First-principles data

Crystal	System	Theory	Remark	Shortest Mo(adsorbate)-Ni(surface) bond length [Å]	Shortest F(adsorbate)-Al(surface) bond length [Å]	Maximum adsorption-induced Mo–F bond length change [Å]
MoF6/NiAl(110), clean surface	1.08 intact molecules per nm²	r2SCAN+rVV10	partly dissociated, with a bond stretched by over 18%	2.46	1.78	0.384